Calculated properties

[DFT (r2SCAN)] MoZrNbN2 [R3m], at the lattice parameters of HfZrNbN2: electronic density of states near the Fermi level (within about 0.2 eV) = 0.442 states/eV per atom
[hybrid DFT (HSE06)] rhombohedral perovskite LaCuO3, -0.5% biaxial strain parallel to (0001): electronic density of states near the Fermi level (within about 0.2 eV) = 0.156 states/eV per atom
[DFT (r2SCAN)] ZrHfSnTe6 [P3m1]: electronic density of states near the Fermi level (within about 0.2 eV) = 0.207 states/eV per atom
[DFT (LDA)] UPdAu4 [F-43m]: electronic density of states near the Fermi level (within about 0.2 eV) = 3.068 states/eV per atom
[WC] RhPt2Cu4Ni [I4/mmm]: electronic density of states near the Fermi level (within about 0.2 eV) = 1.443 states/eV per atom
[PBEsol+D3(BJ)] SiCP2 [Pmn2_1]: electronic density of states near the Fermi level (within about 0.2 eV) = 0.081 states/eV per atom
[hybrid DFT (HSE06)] TiPt6Sn [P4/mmm]: electronic density of states near the Fermi level (within about 0.2 eV) = 0.211 states/eV per atom, GH = 87.14 GPa, E_Hill = 233.2 GPa, C11 = 334.3 GPa, C12 = 198.6 GPa, C13 = 192.9 GPa
[SOGGA] BaPd2As2 [C2/m], at 3 GPa (remark: doubtful): electronic density of states near the Fermi level (within about 0.2 eV) = 0.471 states/eV per atom
[BEEF-vdW] Mn2Mo3Pt2Ni3 [P4/mmm], +1% biaxial strain parallel to (110): electronic density of states near the Fermi level (within about 0.2 eV) = 0.840 states/eV per atom, spin polarisation in the vicinity of the Fermi level = -6.89 %, maximum site-projected spin moment = 3.445 Bohr magnetons
[DFT (r2SCAN)] La2CuN3 [Immm]: electronic density of states near the Fermi level (within about 0.2 eV) = 0.495 states/eV per atom, maximum site-projected spin moment = 0.151 Bohr magnetons
[rev-vdW-DF2] FeGeOS [P4/nmm]: electronic density of states near the Fermi level (within about 0.2 eV) = 0.701 states/eV per atom, spin polarisation in the vicinity of the Fermi level = -50.03 %, maximum site-projected spin moment = 2.803 Bohr magnetons
[DFT-PBEsol] W5Co [Cmmm], -2.25% uniaxial strain along [100]: electronic density of states near the Fermi level (within about 0.2 eV) = 0.846 states/eV per atom, spin polarisation in the vicinity of the Fermi level = -30.78 %, maximum site-projected spin moment = 1.205 Bohr magnetons, energy relative to the unstrained structure = 7.641 meV atom⁻¹, tension-positive uniaxial stress = -7.274 GPa
[TM] Sc4RuCu2Zn [R-3m]: electronic density of states near the Fermi level (within about 0.2 eV) = 0.679 states/eV per atom
[MS0] SrAg2Sn3 [P6/mmm]: electronic density of states near the Fermi level (within about 0.2 eV) = 0.332 states/eV per atom
[DFT (r2SCAN)] RhCu2Al4 [C2/m]: electronic density of states near the Fermi level (within about 0.2 eV) = 0.323 states/eV per atom
[WC] AuInSn [P4mm], at 4 GPa (remark: doubtful: the k-mesh, or the interpolation on it, may be too coarse): electronic density of states near the Fermi level (within about 0.2 eV) = 0.462 states/eV per atom
[DFT (LDA)] PtNi8 [I4/mmm]: electronic density of states near the Fermi level (within about 0.2 eV) = 1.730 states/eV per atom, spin polarisation in the vicinity of the Fermi level = -73.59 %, maximum site-projected spin moment = 0.682 Bohr magnetons
[DFT (r2SCAN)] V2Si [I4/mmm]: electronic density of states near the Fermi level (within about 0.2 eV) = 0.508 states/eV per atom, avg. Fermi velocity vF = 3.659 10⁵ m/s
[DFT-PBEsol] Ba6MgHg [I4/mmm]: electronic density of states near the Fermi level (within about 0.2 eV) = 1.401 states/eV per atom, GH = 8.90 GPa, E_Hill = 21.57 GPa, C11 = 24.50 GPa, C12 = 8.23 GPa, C13 = 7.49 GPa
[DFT (r2SCAN)] Rh5Sn3 [Cmmm], -2.4% biaxial strain parallel to (001): electronic density of states near the Fermi level (within about 0.2 eV) = 0.574 states/eV per atom, mean biaxial stress (tension positive) = -7.542 GPa
[BEEF-vdW] CaNi2Sb2 [I4/mmm]: electronic density of states near the Fermi level (within about 0.2 eV) = 0.506 states/eV per atom
[mTASK] Nb3CuFe2 [P4/mmm]: electronic density of states near the Fermi level (within about 0.2 eV) = 0.744 states/eV per atom, spin polarisation in the vicinity of the Fermi level = 6.33 %, maximum site-projected spin moment = 2.552 Bohr magnetons
[rSCAN] C15 NbCo2: electronic density of states near the Fermi level (within about 0.2 eV) = 1.491 states/eV per atom
[DFT-PBEsol] NbNi2 [Immm], shear strain of +2.4% between the [001] and [100] directions: electronic density of states near the Fermi level (within about 0.2 eV) = 0.730 states/eV per atom, avg. Fermi velocity vF = 3.961 10⁵ m/s, energy relative to the unstrained structure = 1.190 meV atom⁻¹, shear component of the stress tensor = 1.206 GPa
[DFT (LDA)] Ba2Cu2PAs [P-6m2]: electronic density of states near the Fermi level (within about 0.2 eV) = 0.179 states/eV per atom
[DFT (r2SCAN)] Hg4SSe2Te [P2/m], at the lattice parameters of Pb4SSe2Te: electronic density of states near the Fermi level (within about 0.2 eV) = 0.679 states/eV per atom
[PBEsol+SOC] FePt2Co [Pmmm]: electronic density of states near the Fermi level (within about 0.2 eV) = 1.036 states/eV per atom, maximum site-projected spin moment = 2.896 Bohr magnetons, maximum magnitude of the site-projected orbital moment = 0.075 Bohr magnetons
[DFT-PBEsol] Mn3FePdNi3 [P4mm]: electronic density of states near the Fermi level (within about 0.2 eV) = 0.751 states/eV per atom, spin polarisation in the vicinity of the Fermi level = -55.98 %, maximum site-projected spin moment = 3.596 Bohr magnetons
[DFT (r2SCAN)] VMo8 [I4/mmm]: electronic density of states near the Fermi level (within about 0.2 eV) = 0.518 states/eV per atom
[LAK] ScHfN [P-6m2], at 10 GPa: electronic density of states near the Fermi level (within about 0.2 eV) = 0.320 states/eV per atom
[DFT-PBEsol] Hg2C [Fm-3m]: electronic density of states near the Fermi level (within about 0.2 eV) = 0.326 states/eV per atom, avg. Fermi velocity vF = 4.620 10⁵ m/s
[v2-sregTM] neptunium (Np) [P4/nmm]: electronic density of states near the Fermi level (within about 0.2 eV) = 1.994 states/eV per atom